ScInAl2N4 (P4mm) / MS2 / directionally averaged hole effective mass (harmonic mean) 0.529 m0
Li$_3$Na$_3$Sb$_2$ (#187) / mBJ / directionally averaged hole effective mass (harmonic mean) 0.543 m0
Al$_3$NP$_2$ (#44) / LDA (remark: doubtful: the gap is so narrow that the bands may be inverted) / directionally averaged hole effective mass (harmonic mean) 0.494 m0
zinc-blende ZnS (F-43m), -1.5% biaxial strain in the (001) plane / optB88-vdW / directionally averaged hole effective mass (harmonic mean) 0.369 m0 / strain energy E$_s$ 2.699 meV per atom / avg. in-plane stress (+ = tension) -1.354 GPa; vs measured: unstrained ZnS (zincblende, F-43m): hole mass 0.59 m_e (300 K)
BaCu$_2$S$_2$ (#139) / PBEsol (remark: doubtful) / directionally averaged hole effective mass (harmonic mean) 0.309 m0
GaAl2As2Sb (I-4m2) / PBE / directionally averaged hole effective mass (harmonic mean) 0.137 m0
AgO$_2$Sc (#194) / LDA / directionally averaged hole effective mass (harmonic mean) 1.418 m0
zinc blende CdTe (#216) / PBE / directionally averaged hole effective mass (harmonic mean) 0.131 m0; vs measured: hole mass 0.63 m_e (zincblende, 300 K)